Simulation summary

BaAg2GeSe3S (space group #1) by r²SCAN+rVV10 => C45 0.9 GPa, C46 2.4 GPa, C56 -3.4 GPa